DFT results

Crystal; Space group; Case; Method; Calculated direct gap Eg,dir [eV]
rhombohedral Cs₂SnHgBr₆; R3̄; +3.6% (0001) biaxial strain; mTASK; 1.576
RbLiSO4; F-43m; -; rMGGAC; 6.212
cubic YAlF₆; Fm3̄m; -1.5% (001) biaxial strain; revTPSS; 7.901
monoclinic ScSbTi₄O₁₁; Cm; -; HSE06; 3.143
tetragonal RbNa₂SbO₄; I4̄2m; +2% (001) biaxial strain; HISS; 5.279
hexagonal Mg₃BN₃ (magnesium boron nitride); P6₃/m; at p = 12 GPa; HSE06; 4.178
Cd3PBr2Cl; Pm; -; sX-LDA; 1.658
tetragonal LiZn₂AlSe₄; I4̄2m; -; HSE06; 3.052